First-principles data

At the r²SCAN+rVV10 level, KBaCuTeO<sub>6</sub> (space group Imm2, #44) shows a ρ of 4.86 g/cm3, an energy above the lowest-energy combination of other phases of 119 meV per atom and a cohesion energy of 4.27 eV atom⁻¹. According to DFT (LDA), Th3As4 (space group I-43d) has a ρ of 9.92 g/cm3 and an energy above the lowest-energy combination of other phases of -102 meV per atom. At the DFT (r2SCAN) level, dicobalt phosphide (space group P4/nmm, #129) shows a ρ of 7.61 g/cm3, a cohesion energy of 4.64 eV atom⁻¹ and a N(E<sub>F</sub>) of 0.351 per eV per atom. Measurements on Co2P (C23, Pnma) find a density of 7.5 g/cm³. At the r²SCAN+rVV10 level, Ba<sub>3</sub>Ca<sub>2</sub>As<sub>2</sub>Te<sub>2</sub> (space group R-3m, #166) shows a ρ of 4.45 g/cm3, an energy above the lowest-energy combination of other phases of 2 meV per atom and a cohesion energy of 4.19 eV atom⁻¹. At the vdW-DF3-opt2 level, Al(NH2)F2 (space group Cc) shows a ρ of 2.75 g/cm3. According to r²SCAN+rVV10, Ga<sub>2</sub>WN<sub>4</sub> (space group R-3, #148) has a ρ of 6.61 g/cm3, an energy above the lowest-energy combination of other phases of 118 meV per atom and a cohesion energy of 5.32 eV atom⁻¹. According to r²SCANh, HgIn<sub>16</sub>Ge<sub>7</sub>S<sub>32</sub> (space group C2/m, #12) has a ρ of 4.66 g/cm3. At the DFT (r2SCAN) level, ScRhO3 (space group Ibca) shows a ρ of 5.71 g/cm3 and a cohesion energy of 5.83 eV atom⁻¹. According to DFT (r2SCAN), YHfSn (space group P4/nmm) has a ρ of 8.28 g/cm3, an energy above the lowest-energy combination of other phases of 17 meV per atom, a cohesion energy of 5.21 eV atom⁻¹ and a N(E<sub>F</sub>) of 0.57 per eV per atom. At the DFT (r2SCAN) level, bilayer strontium ruthenate (space group Ccce, #68) shows a ρ of 6.09 g/cm3, an energy above the lowest-energy combination of other phases of -1 meV per atom, a cohesion energy of 5.39 eV atom⁻¹ and a N(E<sub>F</sub>) of 0.24 per eV per atom. At the r²SCAN+U level, Ni<sub>6</sub>PtO<sub>8</sub> (space group Fm-3m, #225) shows a ρ of 7.51 g/cm3. At the r²SCAN+rVV10 level, LiPd<sub>2</sub>Al (space group I4/mmm, #139) shows a ρ of 7.73 g/cm3, an energy above the lowest-energy combination of other phases of -43 meV per atom, a cohesion energy of 4.36 eV atom⁻¹ and a N(E<sub>F</sub>) of 0.26 per eV per atom. According to DFT (r2SCAN), Sc<sub>3</sub>Zr<sub>3</sub>Ni<sub>2</sub>H (space group Cm, #8) has a ρ of 5.37 g/cm3, a cohesion energy of 4.84 eV atom⁻¹ and a N(E<sub>F</sub>) of 0.818 per eV per atom. According to DFT (r2SCAN), Al<sub>2</sub>Si<sub>2</sub>Se<sub>7</sub> (space group C2, #5) has a ρ of 3.86 g/cm3, an energy above the lowest-energy combination of other phases of 36 meV per atom and a cohesion energy of 3.82 eV atom⁻¹. At the DFT (r2SCAN) level, AuReN<sub>2</sub> (space group P-6m2, #187) shows a ρ of 14.54 g/cm3, an energy above the lowest-energy combination of other phases of 4 meV per atom, a cohesion energy of 5.12 eV atom⁻¹ and a N(E<sub>F</sub>) of 0.14 per eV per atom. At the DFT (r2SCAN) level, Fe<sub>3</sub>Sb (space group P6<sub>3</sub>/mmc, #194) shows a ρ of 8.36 g/cm3, an energy above the lowest-energy combination of other phases of 79 meV per atom, a cohesion energy of 4.05 eV atom⁻¹ and a N(E<sub>F</sub>) of 0.46 per eV per atom. At the DFT (r2SCAN) level, Cs<sub>2</sub>Rh<sub>2</sub>Cu<sub>4</sub>As<sub>5</sub> (space group I4/mmm, #139) shows a ρ of 6.40 g/cm3, an energy above the lowest-energy combination of other phases of 54 meV per atom, a cohesion energy of 3.62 eV atom⁻¹ and a N(E<sub>F</sub>) of 0.41 per eV per atom. According to DFT (r2SCAN), CeTi<sub>7</sub>N<sub>8</sub> (space group Fm-3m, #225) has a ρ of 5.93 g/cm3, a cohesion energy of 6.47 eV atom⁻¹ and a N(E<sub>F</sub>) of 0.475 per eV per atom. According to DFT (r2SCAN), LiCa<sub>2</sub>ICl<sub>4</sub> (space group P-1, #2) has a ρ of 2.40 g/cm3, an energy above the lowest-energy combination of other phases of 37 meV per atom and a cohesion energy of 3.90 eV atom⁻¹. According to DFT (r2SCAN), Hf<sub>3</sub>Hg<sub>2</sub>N<sub>2</sub> (space group R-3m, #166) has a ρ of 14.50 g/cm3, an energy above the lowest-energy combination of other phases of 57 meV per atom, a cohesion energy of 5.33 eV atom⁻¹ and a N(E<sub>F</sub>) of 0.43 per eV per atom. At the DFT (r2SCAN) level, Ba<sub>16</sub>Ru<sub>3</sub>O<sub>20</sub> (space group Immm, #71) shows a ρ of 6.24 g/cm3, an energy above the lowest-energy combination of other phases of 26 meV per atom, a cohesion energy of 5.27 eV atom⁻¹ and a N(E<sub>F</sub>) of 0.14 per eV per atom. At the r²SCAN+rVV10 level, K<sub>2</sub>CuAlAs<sub>2</sub> (space group Ibam, #72) shows a ρ of 3.82 g/cm3, an energy above the lowest-energy combination of other phases of 36 meV per atom and a cohesion energy of 3.18 eV atom⁻¹. At the r²SCAN+U level, NaLa<sub>2</sub>SbO<sub>6</sub> (space group P2<sub>1</sub>/c, #14) shows a ρ of 6.21 g/cm3 and an energy above the lowest-energy combination of other phases of -17 meV per atom. According to r²SCAN+U, Bi<sub>2</sub>Mg<sub>8</sub>O<sub>11</sub> (space group Aem2, #39) has a ρ of 5.57 g/cm3 and an energy above the lowest-energy combination of other phases of 40 meV per atom. According to DFT (r2SCAN), hafnium germanate (space group I4<sub>1</sub>/a, #88) has a ρ of 8.44 g/cm3, an energy above the lowest-energy combination of other phases of -18 meV per atom and a cohesion energy of 6.43 eV atom⁻¹. According to r²SCAN+U, W<sub>2</sub>O<sub>3</sub>(PO<sub>4</sub>)<sub>2</sub> (space group P2<sub>1</sub>/c, #14) has a ρ of 5.27 g/cm3 and an energy above the lowest-energy combination of other phases of 21 meV per atom. At the DFT (r2SCAN) level, Co5Al4Ge2 (space group P-3m1) shows a ρ of 6.83 g/cm3, an energy above the lowest-energy combination of other phases of 53 meV per atom, a cohesion energy of 4.52 eV atom⁻¹ and a N(E<sub>F</sub>) of 0.28 per eV per atom. According to DFT (r2SCAN), rubidium tetraiodozincate (space group P2<sub>1</sub>/m, #11) has a ρ of 3.95 g/cm3, an energy above the lowest-energy combination of other phases of -28 meV per atom and a cohesion energy of 2.46 eV atom⁻¹. According to r²SCAN+rVV10, Ta<sub>2</sub>Mo<sub>3</sub>O<sub>14</sub> (space group R-3m, #166) has a ρ of 5.13 g/cm3 and a cohesion energy of 6.35 eV atom⁻¹. At the DFT (r2SCAN) level, Ca3La5N7 (space group R3m) shows a ρ of 5.34 g/cm3, an energy above the lowest-energy combination of other phases of 68 meV per atom, a cohesion energy of 5.23 eV atom⁻¹ and a N(E<sub>F</sub>) of 0.05 per eV per atom. At the r²SCAN+U level, Sr<sub>2</sub>La<sub>6</sub>Mg<sub>4</sub>Ge<sub>4</sub>O<sub>23</sub> (space group P1, #1) shows a ρ of 6.23 g/cm3 and an energy above the lowest-energy combination of other phases of 42 meV per atom. According to r²SCAN+rVV10, Tl3MgCdTa3O14 (space group R-3m) has a ρ of 9.04 g/cm3, an energy above the lowest-energy combination of other phases of 47 meV per atom and a cohesion energy of 5.59 eV atom⁻¹.